Computed values

vdW-DF2 run on CaGa2Sn [Pnma], point defect Bi_Sn, 1 in 8 (remark: doubtful) finished: mean density of states in a window of roughly ±0.4 eV centred on EF = 0.310 states/eV per atom
r²SCAN+SOC run on Ti3Nb2CN4 [I4mm] finished: mean density of states in a window of roughly ±0.4 eV centred on EF = 0.390 states/eV per atom
TM run on MoSiC2 [R3m], point defect V_C^× (next to 3 Mo and 1 Si), 32-atom cell finished: mean density of states in a window of roughly ±0.4 eV centred on EF = 0.398 states/eV per atom
vdW-DF3-opt1 run on Pt5NiP [P4/mmm], point defect Sb_P, 1 in 4 (remark: not the ground state; doubtful) finished: mean density of states in a window of roughly ±0.4 eV centred on EF = 1.135 states/eV per atom
HSE06 hybrid DFT run on Ag7Al3 [Pm], point defect Cd_Ag (site 3 of 7), 1 in 28 finished: mean density of states in a window of roughly ±0.4 eV centred on EF = 0.210 states/eV per atom
HSE12s run on Nb8Mn [I4/mmm], point defect N_i^×, 27-atom cell (remark: doubtful) finished: mean density of states in a window of roughly ±0.4 eV centred on EF = 0.818 states/eV per atom
DFT-LDA run on Sc2GeSe [R-3m], neutral Se vacancy, 28-atom cell finished: mean density of states in a window of roughly ±0.4 eV centred on EF = 0.386 states/eV per atom
HSE06 hybrid DFT run on RuIrCu2Al8 [P422] finished: mean density of states in a window of roughly ±0.4 eV centred on EF = 0.360 states/eV per atom
HSEsol run on Ba2AuSi [R3m] finished: mean density of states in a window of roughly ±0.4 eV centred on EF = 0.533 states/eV per atom
r²SCAN+SOC run on Mg4Pd5Bi4 [R3m], point defect V_Mg^× (11-fold site), 52-atom cell finished: mean density of states in a window of roughly ±0.4 eV centred on EF = 0.377 states/eV per atom
r2SCAN meta-GGA run on Pt2Sn3 [P6_3/mmc], point defect Ni_Sn (10-fold site), 16.7% Ni finished: mean density of states in a window of roughly ±0.4 eV centred on EF = 0.425 states/eV per atom, electron spin polarization in an energy window around EF = -20.24 %, total spin magnetic moment of the cell = 1.175 μB, highest spin magnetic moment among all atomic sites = 0.941 μB
HSE06 hybrid DFT run on Ag7In [Fm-3m] finished: mean density of states in a window of roughly ±0.4 eV centred on EF = 0.200 states/eV per atom
r²SCAN-L run on AgBF5 [P4/n], point defect O_F (2-fold site), 10% O finished: mean density of states in a window of roughly ±0.4 eV centred on EF = 0.269 states/eV per atom
vdW-DF run on IrSn [P-3m1], point defect Mo_Sn, 1 in 18 finished: mean density of states in a window of roughly ±0.4 eV centred on EF = 0.429 states/eV per atom
HSE12s run on Fe5Co7 [P3m1] finished: mean density of states in a window of roughly ±0.4 eV centred on EF = 0.349 states/eV per atom, electron spin polarization in an energy window around EF = -38.79 %, highest spin magnetic moment among all atomic sites = 3.525 μB
SCAN+rVV10 run on Hf5ZrC4N2 [P3m1], neutral C-on-N antisite (site 1 of 2), 48-atom cell finished: mean density of states in a window of roughly ±0.4 eV centred on EF = 0.166 states/eV per atom
HSE06 hybrid DFT run on La2PtAs2 [P6_3/mmc], point defect P_As (6-fold site), 1 in 12 finished: mean density of states in a window of roughly ±0.4 eV centred on EF = 0.145 states/eV per atom
WC run on ordered Ta0.5Nb0.5Ru3 [P4/mmm] finished: mean density of states in a window of roughly ±0.4 eV centred on EF = 1.117 states/eV per atom
optB88-vdW run on AuSb4Te7 [P-3m1], Sn substituting for Sb (site 2 of 2), 1 in 12 finished: mean density of states in a window of roughly ±0.4 eV centred on EF = 0.408 states/eV per atom
MS0 run on Ti5In3 [P6_3/mcm], point defect Pb_In, 1 in 12 finished: mean density of states in a window of roughly ±0.4 eV centred on EF = 1.031 states/eV per atom
r²SCAN+rVV10 run on Hf3Co2Ni2Si5 [Pmm2], point defect H_i^×, 24-atom cell finished: mean density of states in a window of roughly ±0.4 eV centred on EF = 0.442 states/eV per atom
SCAN run on AgSn [P6_3/mmc] finished: mean density of states in a window of roughly ±0.4 eV centred on EF = 0.347 states/eV per atom
HSE06 hybrid DFT run on Ti4Au4AlIn3 [Imm2] (remark: doubtful: the average over energy may be far from the value at the Fermi level itself, and can even change the other way) finished: mean density of states in a window of roughly ±0.4 eV centred on EF = 0.523 states/eV per atom
rev-vdW-DF2 run on Ti3Rh2Au [P4/mmm], point defect Nb_Ti (next to 8 Rh and 4 Ti), 1 in 12 finished: mean density of states in a window of roughly ±0.4 eV centred on EF = 1.207 states/eV per atom, electron spin polarization in an energy window around EF = 3.13 %, highest spin magnetic moment among all atomic sites = 0.322 μB